At the SevenNet-l3i5 (machine-learned potential) level, InGa2Al2Sb2As3 [Cm] shows a shear modulus (Hill average) of 23.22 GPa, a Young's modulus (Hill average) of 60.60 GPa, a highest zone-centre vibration of the computed cell of 322.3 cm⁻¹ and an energy of mixing from InGa2Al2Sb5 and InGa2Al2As5 in the Cm structure of 10.91 meV/atom.
According to rev-vdW-DF2, the neutral Te self-interstitial in TaMoSe2Te2 [P-6m2] (24-atom cell) (remark: doubtful: the result may have an error that comes from the set-up or the analysis) has a largest shift of a host atom of 1.211 Å.